Q: What does r²SCAN give for LiLa2VO6 (P2_1/c)?
A: The static dielectric constant κ is 51.

Q: What does r2SCAN+D4 give for ZrNI (C2/c)?
A: The static dielectric constant κ is 15.

Q: What does r2SCAN+rVV10 give for TlBi(IO3)4 (P2_12_12)?
A: The static dielectric constant κ is 19.

Task: estimate the r²SCAN result for KAlSi2O6 (P1).
Answer: static dielectric constant κ 5
In the lab, KAlSi2O6 (leucite, I41/a) shows a static permittivity of 7.13 (above 1 MHz).

Task: estimate the r²SCAN result for LiTaO2 (P63/mmc).
Answer: static dielectric constant κ 14

Q: What does r2SCAN+rVV10 give for Rb2(N3)I (P4/mbm)?
A: The static dielectric constant κ is 6.

Task: estimate the r2SCAN+rVV10 result for TlLuSe2 (R-3m).
Answer: static dielectric constant κ 21

Q: What does r2SCAN+rVV10 give for BiOI (Pnma)?
A: The static dielectric constant κ is 27.

Task: estimate the r2SCAN+rVV10 result for Ba5Zr5Ge2S19 (P2_1/m).
Answer: static dielectric constant κ 46

Q: What does r²SCAN give for NaSeO2F (Cc)?
A: The static dielectric constant κ is 7.

Task: estimate the r²SCAN result for Sr3Cu2Sc2O5S2 (I4/mmm).
Answer: static dielectric constant κ 46

Task: estimate the r²SCAN result for IrSbAs (P21/c).
Answer: static dielectric constant κ 30

Task: estimate the r2SCAN+rVV10 result for M-YTaO4 (C2/c).
Answer: static dielectric constant κ 18

Task: estimate the r²SCAN result for NaZr2N3 (Cm).
Answer: static dielectric constant κ 73

Task: estimate the r²SCAN result for InB5O8(OH)2 (C2).
Answer: static dielectric constant κ 8

Task: estimate the r²SCAN result for Sr3CaF8 (Pm-3m).
Answer: static dielectric constant κ 7

Task: estimate the r²SCAN result for TiSnO4 (P2/c).
Answer: static dielectric constant κ 26

Q: What does r²SCAN give for LaPaO4 (R-3m)?
A: The static dielectric constant κ is 22.

Task: estimate the r²SCAN result for Cu3TaTe2Se2 (Cmm2).
Answer: static dielectric constant κ 8

Task: estimate the r²SCAN result for Ca13Mg8Te7O42 (Cm).
Answer: static dielectric constant κ 19

Task: estimate the r2SCAN+rVV10 result for SnB2O3F2 (P3).
Answer: static dielectric constant κ 14

Q: What does r2SCAN+rVV10 give for BaHSBr (P63mc)?
A: The static dielectric constant κ is 7.

Q: What does r2SCAN+rVV10 give for PbSb2Te4 (R-3m)?
A: The static dielectric constant κ is 157.

Q: What does r2SCAN+rVV10 give for PbGa2SiS6 (P1)?
A: The static dielectric constant κ is 14.